compound & system & functional & remark & electron affinity χ [eV] \\
\hline
ZrSSe & sheet & r2SCAN & doubtful & 5.08 \\
CdO & ultrathin sheet & SCAN & - & 4.43 \\
WMoSe4 & sheet, -1.6% biaxial strain in its plane & PBE & - & 3.66 \\
GeSe & ultrathin sheet, isotropic in-plane strain of -3% & HSE06 & - & 3.22 \\
ordered PbSnI$_{3.5}$Br$_{0.5}$ & ultrathin sheet & HSE06 & doubtful & 3.87 \\
AlBAs2 & sheet & LDA & - & 3.64 \\
GeS & ultrathin sheet & PBE & - & 3.35 \\
Bi1 Ge1 Sb1 Te4 & 2D form, +1.2% equibiaxial in-plane strain & PBE & doubtful & 5.10 \\
PtSe$_2$ & ultrathin sheet, isotropic in-plane strain of +1.2% & PBEsol & - & 4.39 \\
ordered Sn$_{0.5}$Ge$_{0.5}$Se & ultrathin sheet, uniaxial strain of -1% parallel to the shortest primitive vector & HSE06 & doubtful & 3.63 \\
PbTiCl$_3$I$_3$ & ultrathin sheet & r2SCAN+rVV10 & - & 5.10 \\
BiSbN$_2$F$_2$ & ultrathin sheet & PBEsol & - & 4.53 \\
VS2 & sheet, on the lattice of NbS2 & r2SCAN & - & 6.29 \\
InS & ultrathin sheet, ε$_{yy}$ = +1.5%, other strain components zero, y in-plane and ⊥ shortest lattice vector & PBE+SOC & - & 4.20 \\
CNH$_6$F & ultrathin sheet & PBEsol & doubtful & 2.83 \\
MoTe2 & sheet & PBE & - & 3.80 \\
Mo2S3Se & sheet & HSE06@PBE & doubtful & 4.03 \\
Bi$_3$SbTe$_6$ & ultrathin sheet & rSCAN & - & 4.27 \\
GeTiO$_3$ & ultrathin sheet & r2SCAN & - & 4.04 \\
MgSnS$_2$ & ultrathin sheet, uniaxial strain of +2% parallel to the shortest primitive vector & LDA & doubtful & 4.75 \\
WSeTe & ultrathin sheet & PBEsol & doubtful & 3.86 \\
ordered Hf$_{0.5}$Zr$_{0.5}$S$_2$ & ultrathin sheet & PBE & - & 5.24 \\
Tl$_4$O$_3$ & ultrathin sheet, isotropic in-plane strain of -1% & HSE06@PBE & - & 3.47 \\
Bi$_2$InSb$_3$Te$_9$ & ultrathin sheet & PBE+D3(BJ) & doubtful & 4.47 \\
TiMo$_3$Se$_4$Te$_4$ & ultrathin sheet, keeping the Hf$_3$TiSe$_4$Te$_4$ lattice & PBEsol+SOC & doubtful & 5.13 \\
PtSSe & sheet & PBEsol & doubtful & 4.85 \\
TiSnS$_2$Se$_2$ & ultrathin sheet, keeping the HfSnS$_2$Se$_2$ lattice & r2SCAN & - & 6.26 \\
ordered Zr$_{0.5}$Hf$_{0.5}$PCl & ultrathin sheet & HSE06 & doubtful & 4.36 \\
BiSbSe$_3$ & ultrathin sheet & HSE06@PBE & - & 4.73 \\
GaSe & sheet, +1.5% uniaxial strain along a shortest lattice vector, other dimensions held & r2SCAN & - & 3.74 \\
CdHgBr4 & sheet, +1.6% uniaxial strain in its plane, at right angles to a shortest lattice vector & HSE06@PBE & - & 4.63 \\
AlN & ultrathin sheet, uniaxial strain of +1.6% parallel to the shortest primitive vector & PBE0@PBE & - & 1.84 \\